Q: What does SG4 give for the (001) surface of CaLa4N4 (I4/m) (5.3 Å film)?
A: The workfunction is 2.17 eV.

Task: estimate the BEEF-vdW result for a (11-20) slab of CoAu3Al6 (P3m1) (6.3 Å thick layer).
Answer: workfunction 4.79 eV

Q: What does GGA-PBEsol give for a (110) slab of Ti4Ru5Sn (P4/mmm) (6.5 Å thick layer)?
A: The workfunction is 4.68 eV.

Task: estimate the GGA-PBEsol result for a (100) slab of Pd3Au3Cu2 (Immm) (7.8 Å thick layer).
Answer: workfunction 5.17 eV

Q: What does HSE give for the (110) surface of Pd2GeSi (P4mm) (14.5 Å film) (remark: doubtful)?
A: The workfunction is 4.72 eV.

Q: What does r²SCAN give for the (100) surface of Y4CoAg (C2/c) (12.2 Å film)?
A: The workfunction is 2.79 eV.

Task: estimate the GGA-PBEsol result for a (11-20) slab of Ti2NbAl3 (P-3m1) (9.0 Å thick layer).
Answer: workfunction 4.42 eV

Q: What does GGA-PBEsol give for a (10-11) slab of TaNb6Co6 (R-3m) (12.6 Å thick layer)?
A: The workfunction is 4.21 eV.

Q: What does TM give for a (110) slab of Y2ZnIn (Fm-3m) (5.1 Å thick layer)?
A: The workfunction is 3.54 eV.

Task: estimate the GGA-PBEsol result for a (101) slab of Sc5PdGa4 (P4/mmm) (13.0 Å thick layer).
Answer: workfunction 3.67 eV

Q: What does HSE give for the (110) surface of Ta4Ru5Zn (P4/mmm) (8.9 Å film)?
A: The workfunction is 4.73 eV.

Task: estimate the HSEsol+SOC result for a thin film exposing the (110) face of Sc5GeS4 (film thickness ~12 Å, {210}-oriented with respect to the parent cubic axes).
Answer: workfunction 2.51 eV

Task: estimate the GGA-PBEsol result for a (001) film of TiTa2Ge6 (about 14 Å thick ({0001} on the underlying hexagonal axes), with Mo for the outermost Ta).
Answer: workfunction 4.52 eV

Task: estimate the MGGAC result for a (110) slab of V3Mo (Fm-3m) (8.5 Å thick layer).
Answer: workfunction 4.88 eV

Task: estimate the r²SCAN result for a (11-20) slab of TiPtGa (P63/mmc) (6.5 Å thick layer).
Answer: workfunction 4.82 eV

Q: What does GGA-PBEsol give for a (11-20) slab of Ti4CuGaN2 (P-6m2) (7.4 Å thick layer)?
A: The workfunction is 3.21 eV.

Q: What does GGA-PBEsol give for a (10-10) film of Mg3Y3Zn2Al (about 13 Å thick (on the ordered crystal's own axes), with Dy for the outermost Y) (remark: doubtful: the cells may differ in a second way, such as a distortion that only some of them made, so their differences needn't come from the stated change)?
A: The workfunction is 3.03 eV.

Q: What does vdW-DF-C09 give for a (110) slab of RuCuAl2 (Fm-3m) (6.3 Å thick layer)?
A: The workfunction is 4.68 eV.

Q: What does TM give for a (110) slab of Mg3PdAu (Cmcm) (9.0 Å thick layer)?
A: The workfunction is 3.84 eV.

Q: What does GGA-PBEsol give for a (100) slab of BaRuIrAs2 (I-4m2) (4.1 Å thick layer)?
A: The workfunction is 4.30 eV.

Task: estimate the vdW-DF3-opt1 result for a (110) slab of YScIrZn (F-43m) (7.1 Å thick layer).
Answer: workfunction 3.67 eV

Q: What does r²SCAN give for a (110) slab of La5InSe4 (I4/m) (13.7 Å thick layer)?
A: The workfunction is 2.33 eV.

Q: What does GGA-PBEsol give for a (010) slab of IrIn3 (Pnma) (8.3 Å thick layer)?
A: The workfunction is 3.87 eV.

Task: estimate the HSE result for a neutral S vacancy (site 1 of 5) in a sheet of Sn4GeS5Se5 (30-atom cell) (remark: doubtful).
Answer: workfunction 5.43 eV

Q: What does GGA-PBEsol give for a (11-20) slab of NbWSi2C4 (P3m1) (6.3 Å thick layer)?
A: The workfunction is 4.30 eV.

Q: What does r2SCAN+D4+SOC give for a (110) slab of La3Cu2Zn (P4/mmm) (10.3 Å thick layer)?
A: The workfunction is 2.79 eV.

Task: estimate the vdW-DF3-opt2 result for a (110) slab of ZrW4Mo5 (P4/mmm) (8.9 Å thick layer).
Answer: workfunction 4.80 eV

Task: estimate the MS1 result for the (001) surface of SrMgAu (Pnma) (13.4 Å film).
Answer: workfunction 2.46 eV

Q: What does GGA-PBEsol give for a (11-20) slab of Sc2SbS (R3m) (5.6 Å thick layer)?
A: The workfunction is 3.87 eV.

Q: What does HSE give for a (11-20) slab of In2CuAu3Sn3 (P3m1) (4.6 Å thick layer)?
A: The workfunction is 4.33 eV.

Q: What does r2SCAN+D3(BJ) give for a sheet of TaPt2SSe5 (Cm) (1 layer) (remark: doubtful)?
A: The workfunction is 4.45 eV.

Q: What does HSE give for a (110) film of ThSb (about 11 Å thick)?
A: The workfunction is 3.54 eV.